First-principles data

quartz (silica) [P3_221, #154], Li(i)–Mg(Si) pair, lowest-energy configuration for each charge state | HSE (remark: the supercell may bias an open shell's anisotropy; not checked against measurements) | ε(0/-1) − E_VBM at ΔV/V = -1.5% (hydrostatic) 2.000 eV | ε(0/-1) − E_VBM at ΔV/V = +1.5% (hydrostatic) 2.000 eV | ε(0/-1) − E_VBM at -2% biaxial (001) strain 2.025 eV | ε(0/-1) − E_VBM at +2% biaxial (001) strain 2.000 eV | CTL (0/-1) from the valence band edge at -1% strain, [100] uniaxial loading, most favourable orientation 2.001 eV | CTL (0/-1) from the valence band edge at +1% strain, [100] uniaxial loading, most favourable orientation 1.988 eV
amorphous Ga-Zn-O with Ga:Zn = 2:1, O atom (bonded to 3 Ga and 1 Zn at 1.95 to 2.09 Å), quenched sample no. 5, free of defects | LAK on r²SCAN geometries (remark: such values missed their lab check; a learned potential made the glass) | ¹⁷O quadrupole coupling constant (C_Q) 1.79 MHz
Ge(100)(2×1) with two H atoms per dimer (one on each Ge), etch step (*Ge)2(*GeH)Ge• + SF4(g) → (*Ge)2(*GeH)GeF + SF3(g) (the dangling bond taking F from SF4), supercell cross-section 1.28 nm² | transition-state theory on HSE06-D3(BJ)//r²SCAN+rVV10 (remark: this method missed its lab check on barriers; semilocal DFT tends to lower or remove radicals' barriers) | decadic logarithm of the barrier-crossing frequency per vacant site in s⁻¹ from the gas at 1 Torr and 25 °C -2.5 | decadic logarithm of the barrier-crossing frequency per vacant site in s⁻¹ from the gas at 1 Torr and 250 °C -0.6 | decadic logarithm of the barrier-crossing frequency per vacant site in s⁻¹ from the gas at 1 Torr and 600 °C 0.7 | log10 of the rate constant in s⁻¹ for reaction from the adsorbed state at 25 °C 2.8 | log10 of the rate constant in s⁻¹ for reaction from the adsorbed state at 250 °C 7.2 | log10 of the rate constant in s⁻¹ for reaction from the adsorbed state at 600 °C 9.5
ZrB2 (zirconium diboride) [P6/mmm, #191], gold diffusing by the vacancy mechanism, substituting for Zr, as a complex with a vacant Zr site | PBEsol on r²SCAN geometries (remark: not checked against measurements; may not be converged with the cell's size) | Eb(solute–vacancy), with Eb > 0 for attraction 0.53 eV
ordered Hf0.5Zr0.5O2 [Pc, #7], H(i)–Mg(Hf) pair, polar orthorhombic phase, Hf and Zr in alternate (001) planes, charge 0, spin 1/2, about C1 symmetry, nucleus: Zr with 7 O at 2.02 to 2.28 Å, 2.27 Å from the atom with the most spin | DD-PBE0 on HSE06 geometries (remark: this charge is never the stable one; the isotropic part lacks core polarization) | ⁹¹Zr anisotropic hyperfine coupling constant b (A∥ = a + 2b) 0.25 MHz
adsorbed Ti(CH3)Cl3 on Si/Ti-terminated Ti5Si3(0001) | rev-vdW-DF2 (remark: the program warned about an electronic state; some starts fell apart, so it may be short-lived) | nearest-neighbor distance from adsorbate Ti to surface Ti 2.96 Å | d(Ti_ads–Si_surf), shortest 2.98 Å | d(Cl_ads–Ti_surf), shortest 2.37 Å | length of the Ti–C bond in the adsorbed state 2.17 Å | length of the C–H bond in the adsorbed state 1.10 Å | length of the Ti–Cl bond in the adsorbed state 2.46 Å
amorphous HfO2 on amorphous InGaZnO4, Zn atom (bonded to 4 O at 1.92 to 2.07 Å; 3.6 Å from the defect's centre; 1.2 Å into the amorphous HfO2 from the interface) at an O vacancy (charge +2; 2.4 Å into the amorphous InGaZnO4 from the interface) in a stack | HSE06 ΔSCF (remark: atoms' shifts narrowly missed their lab check; one small model of the interface; includes a wider rearrangement of the stack; atoms move off their sites; the band offset between the layers probably has the wrong sign) | zinc 2p binding energy minus its average over the interior of the amorphous InGaZnO4 lacking the defect -0.01 eV
rutile tin dioxide [P4_2/mnm, #136], point defect Co(Sn), charge +1, spin 1, about C2v symmetry, nucleus: Sn with 6 O at 2.03 to 2.28 Å, 3.92 Å from the atom with the most spin, mean of 2 alike | DD-PBE0 on HSE06 geometries (remark: the ground state is unsure; the isotropic part lacks core polarization) | a_iso(¹¹⁹Sn) 36.5 MHz | A_dip(¹¹⁹Sn) (A∥ = A_iso + 2A_dip) 2.38 MHz